{"compound": "amorphous InGaZnO4 (cooled at 270 K/ps)", "system": "O atom (bonded to 1 In and 2 Ga; 3.27 Å from the defect) at an O vacancy (charge 0; the missing O was bonded to 2 In and 2 Zn; nearest metals Zn at 1.5 Å, Zn at 1.9 Å, In at 1.9 Å, In at 2.4 Å and Ga at 3.5 Å)", "method": "DFT-r2SCAN", "remark": "not checked against measurements; a learned potential made the glass; with the core hole its sign may differ", "initial-state O 1s core-level shift (CLS) from the mean O binding energy in the defect-free film [eV]": -0.30, "initial-state O 1s core-level shift (CLS) from the same atom's binding energy in the pristine structure [eV]": -0.07}
{"compound": "amorphous indium-zinc oxide (1:2 In:Zn)", "system": "O atom (bonded to 3 In; to 3 In and 1 Zn without the defect; 2.07 Å from the defect) at an O vacancy (charge +2; the missing O was bonded to 4 In; nearest metals In at 2.4 Å, In at 2.4 Å, In at 2.5 Å, In at 2.7 Å and Zn at 3.0 Å)", "method": "DFT-r2SCAN", "remark": "not checked against measurements; a learned potential made the glass; the structure isn't a minimum in HSE06; without the cell's charged background, about 0.2 eV higher per unit of positive charge; with the core hole its sign may differ", "initial-state O 1s core-level shift (CLS) from the mean O binding energy in the defect-free film [eV]": -0.02, "initial-state O 1s core-level shift (CLS) from the same atom's binding energy in the pristine structure [eV]": 0.18}
{"compound": "amorphous In-Ga-Zn-O (In:Ga:Zn = 4:1:1)", "system": "O atom (bonded to 3 In and 1 Zn; to 2 In and 1 Zn without the defect; 3.87 Å from the defect) at an O vacancy holding two H (charge +2; as one H on metal and a hydroxyl; the missing O was bonded to 3 In and 1 Zn; nearest metals Zn at 1.9 Å, In at 2.1 Å, In at 2.2 Å, In at 2.4 Å and In at 3.6 Å)", "method": "DFT-r2SCAN", "remark": "not checked against measurements; a learned potential made the glass; without the cell's charged background, about 0.2 eV higher per unit of positive charge; with the core hole its sign may differ", "initial-state O 1s core-level shift (CLS) from the mean O binding energy in the defect-free film [eV]": -0.22, "initial-state O 1s core-level shift (CLS) from the same atom's binding energy in the pristine structure [eV]": 0.23}
{"compound": "amorphous In-Ga-Zn-O (In:Ga:Zn = 1:3:6)", "system": "O atom (bonded to 1 In, 1 Ga and 2 Zn; 3.11 Å from the defect) at an O vacancy (charge 0; the missing O was bonded to 2 Ga and 1 Zn; nearest metals Ga at 1.3 Å, Ga at 1.3 Å, Zn at 3.0 Å, Zn at 3.0 Å and Zn at 3.5 Å)", "method": "DFT-r2SCAN", "remark": "not checked against measurements; a learned potential made the glass; includes a lasting rearrangement of the glass; with the core hole its sign may differ", "initial-state O 1s core-level shift (CLS) from the mean O binding energy in the defect-free film [eV]": 0.10, "initial-state O 1s core-level shift (CLS) from the same atom's binding energy in the pristine structure [eV]": -0.19}
{"compound": "amorphous In-Ga-Zn-O (In:Ga:Zn = 10:1:1)", "system": "O atom (bonded to 2 In and 1 Zn; 2.85 Å from the defect) at interstitial H (charge -1; as H on metal; nearest metals In at 1.9 Å, In at 1.9 Å, In at 2.4 Å, Zn at 2.7 Å and In at 3.0 Å)", "method": "DFT-r2SCAN", "remark": "not checked against measurements; a learned potential made the glass; usually not the lowest form at this charge; without the cell's charged background, about 0.2 eV higher per unit of positive charge; with the core hole its sign may differ", "initial-state O 1s core-level shift (CLS) from the mean O binding energy in the defect-free film [eV]": -0.30, "initial-state O 1s core-level shift (CLS) from the same atom's binding energy in the pristine structure [eV]": 0.03}
{"compound": "amorphous Ga-Zn oxide (Ga:Zn = 2:1)", "system": "O atom (bonded to 1 Ga and 2 Zn; 3.89 Å from the defect) at interstitial H (charge +1; as a hydroxyl; nearest metals Ga at 2.4 Å, Zn at 2.5 Å, Ga at 2.7 Å, Ga at 2.8 Å and Zn at 2.8 Å)", "method": "DFT-r2SCAN", "remark": "not checked against measurements; a learned potential made the glass; without the cell's charged background, about 0.2 eV higher per unit of positive charge; with the core hole its sign may differ", "initial-state O 1s core-level shift (CLS) from the mean O binding energy in the defect-free film [eV]": -0.08, "initial-state O 1s core-level shift (CLS) from the same atom's binding energy in the pristine structure [eV]": 0.09}
{"compound": "amorphous In-Ga-Zn-O (In:Ga:Zn = 4:2:3)", "system": "O atom (neighbours Ga at 1.84 Å (which has 3 O), Zn at 1.90 Å (4 O), In at 2.14 Å (5 O); 2.23 Å from the defect) at an O vacancy holding two H (charge 0; as two H on metals; the missing O was bonded to 2 In and 2 Ga; nearest metals Ga at 1.7 Å, Ga at 2.2 Å, In at 2.4 Å, In at 2.4 Å and Zn at 3.6 Å)", "method": "DFT-r2SCAN", "remark": "not checked against measurements; a learned potential made the glass; with the core hole its sign may differ", "initial-state O 1s core-level shift (CLS) from the mean O binding energy in the defect-free film [eV]": -0.04, "initial-state O 1s core-level shift (CLS) from the same atom's binding energy in the pristine structure [eV]": 0.37}
{"compound": "amorphous In-Ga-Zn-O (In:Ga:Zn = 2:2:1)", "system": "O atom (bonded to 3 In and 1 Ga; to 3 In without the defect; 3.67 Å from the defect) at interstitial H (charge -1; as a hydroxyl; nearest metals Ga at 2.4 Å, In at 2.4 Å, Zn at 2.5 Å, Zn at 2.7 Å and In at 3.1 Å)", "method": "DFT-r2SCAN", "remark": "not checked against measurements; a learned potential made the glass; metals trap two of the electrons, and in HSE06 such forms are almost never as stable as charge +1; includes a lasting rearrangement of the glass; without the cell's charged background, about 0.2 eV higher per unit of positive charge; with the core hole its sign may differ", "initial-state O 1s core-level shift (CLS) from the mean O binding energy in the defect-free film [eV]": 0.06, "initial-state O 1s core-level shift (CLS) from the same atom's binding energy in the pristine structure [eV]": 0.02}
{"compound": "amorphous indium-gallium oxide (2:1 In:Ga)", "system": "O atom (bonded to 2 In and 1 Ga; to 3 In without the defect; 3.73 Å from the defect) at interstitial H (charge +1; as a hydroxyl; nearest metals Ga at 2.3 Å, Ga at 2.5 Å, In at 2.7 Å, In at 3.1 Å and In at 3.3 Å)", "method": "DFT-r2SCAN", "remark": "not checked against measurements; a learned potential made the glass; includes a lasting rearrangement of the glass; without the cell's charged background, about 0.2 eV higher per unit of positive charge; with the core hole its sign may differ", "initial-state O 1s core-level shift (CLS) from the mean O binding energy in the defect-free film [eV]": 0.05, "initial-state O 1s core-level shift (CLS) from the same atom's binding energy in the pristine structure [eV]": 0.61}
{"compound": "amorphous In-Ga-Zn-O (In:Ga:Zn = 1:1:4)", "system": "O atom (bonded to 1 Ga and 2 Zn; 2.03 Å from the defect) at an O vacancy (charge +2; the missing O was bonded to 1 Ga and 3 Zn; nearest metals Zn at 2.2 Å, Zn at 2.4 Å, Ga at 2.4 Å, Zn at 2.6 Å and Ga at 3.1 Å)", "method": "DFT-r2SCAN", "remark": "not checked against measurements; a learned potential made the glass; without the cell's charged background, about 0.2 eV higher per unit of positive charge; with the core hole its sign may differ", "initial-state O 1s core-level shift (CLS) from the mean O binding energy in the defect-free film [eV]": 0.09, "initial-state O 1s core-level shift (CLS) from the same atom's binding energy in the pristine structure [eV]": 0.43}
{"compound": "amorphous In-Ga-Zn-O (In:Ga:Zn = 3:1:1)", "system": "O atom (bonded to 2 In and 1 Zn; 3.33 Å from the defect) at an O vacancy holding two H (charge +2; as one H on metal and a hydroxyl; the missing O was bonded to 3 In; nearest metals In at 1.8 Å, In at 2.5 Å, In at 2.7 Å, Zn at 3.3 Å and In at 3.5 Å)", "method": "DFT-r2SCAN", "remark": "not checked against measurements; a learned potential made the glass; without the cell's charged background, about 0.2 eV higher per unit of positive charge; with the core hole its sign may differ", "initial-state O 1s core-level shift (CLS) from the mean O binding energy in the defect-free film [eV]": -0.63, "initial-state O 1s core-level shift (CLS) from the same atom's binding energy in the pristine structure [eV]": -0.33}
{"compound": "amorphous In-Zn oxide (In:Zn = 1:3)", "system": "O atom (bonded to 2 In and 2 Zn; 3.13 Å from the defect) at interstitial H (charge +1; as a hydroxyl; nearest metals Zn at 2.5 Å, Zn at 2.5 Å, Zn at 2.5 Å, Zn at 2.6 Å and Zn at 2.7 Å)", "method": "DFT-r2SCAN", "remark": "not checked against measurements; a learned potential made the glass; without the cell's charged background, about 0.2 eV higher per unit of positive charge; with the core hole its sign may differ", "initial-state O 1s core-level shift (CLS) from the mean O binding energy in the defect-free film [eV]": -0.14, "initial-state O 1s core-level shift (CLS) from the same atom's binding energy in the pristine structure [eV]": 0.07}
{"compound": "amorphous In-Ga-Zn-O (In:Ga:Zn = 1:3:2)", "system": "O atom (bonded to 1 In, 2 Ga and 1 Zn; 2.74 Å from the defect) at interstitial H (charge -1; as a hydroxyl; nearest metals Zn at 2.4 Å, Zn at 2.5 Å, Ga at 2.5 Å, Zn at 2.8 Å and In at 3.1 Å)", "method": "DFT-r2SCAN", "remark": "not checked against measurements; a learned potential made the glass; metals trap two of the electrons, and in HSE06 such forms are almost never as stable as charge +1; includes a lasting rearrangement of the glass; without the cell's charged background, about 0.2 eV higher per unit of positive charge; with the core hole its sign may differ", "initial-state O 1s core-level shift (CLS) from the mean O binding energy in the defect-free film [eV]": 0.32, "initial-state O 1s core-level shift (CLS) from the same atom's binding energy in the pristine structure [eV]": 0.11}
{"compound": "amorphous gallium-zinc oxide (1:2 Ga:Zn)", "system": "O atom (of a hydroxyl; neighbours Ga at 1.97 Å (which has 4 O), Zn at 1.98 Å (4 O); H at 0.979 Å; 0.98 Å from the defect) at interstitial H (charge +1; as a hydroxyl; nearest metals Zn at 2.3 Å, Ga at 2.4 Å, Ga at 2.8 Å, Zn at 3.0 Å and Zn at 3.1 Å)", "method": "DFT-r2SCAN", "remark": "not checked against measurements; a learned potential made the glass; includes a lasting rearrangement of the glass; without the cell's charged background, about 0.2 eV higher per unit of positive charge; with the core hole its sign may differ", "initial-state O 1s core-level shift (CLS) from the mean O binding energy in the defect-free film [eV]": 0.79, "initial-state O 1s core-level shift (CLS) from the same atom's binding energy in the pristine structure [eV]": 1.47}
{"compound": "amorphous In-Ga-Zn oxide (In:Ga:Zn = 5:1:6)", "system": "O atom (bonded to 1 Ga and 3 Zn; 3.06 Å from the defect) at interstitial H (charge -1; as H on metal; nearest metals Ga at 1.6 Å, Ga at 2.4 Å, Zn at 2.4 Å, Zn at 2.9 Å and In at 3.2 Å)", "method": "DFT-r2SCAN", "remark": "not checked against measurements; a learned potential made the glass; usually not the lowest form at this charge; without the cell's charged background, about 0.2 eV higher per unit of positive charge; with the core hole its sign may differ", "initial-state O 1s core-level shift (CLS) from the mean O binding energy in the defect-free film [eV]": 1.00, "initial-state O 1s core-level shift (CLS) from the same atom's binding energy in the pristine structure [eV]": -0.07}
{"compound": "amorphous indium-gallium oxide (1:2 In:Ga)", "system": "O atom (bonded to 3 Ga; 3.46 Å from the defect) at interstitial H (charge -1; as H on metal; nearest metals In at 1.8 Å, Ga at 2.1 Å, Ga at 3.1 Å, Ga at 3.4 Å and Ga at 3.7 Å)", "method": "DFT-r2SCAN", "remark": "not checked against measurements; a learned potential made the glass; usually not the lowest form at this charge; without the cell's charged background, about 0.2 eV higher per unit of positive charge; with the core hole its sign may differ", "initial-state O 1s core-level shift (CLS) from the mean O binding energy in the defect-free film [eV]": 0.15, "initial-state O 1s core-level shift (CLS) from the same atom's binding energy in the pristine structure [eV]": -0.08}